Computed values

Compound & Symmetry & System & Method & ⁶⁹Ga nuclear quadrupole coupling eQV_zz/h [MHz] & N↑ − N↓ in the atom's Voronoi cell [electrons] \\
\hline
wurtzite GaN & P63mc & interstitial Rh, charge 0, spin 1/2, about C1 symmetry, nucleus: Ga with 3 N at 1.87 to 2.23 Å and 1 Rh at 2.21 Å, 2.21 Å from the atom with the most spin & PBEsol on HSE06 geometries & 75.9 & 0.008 \\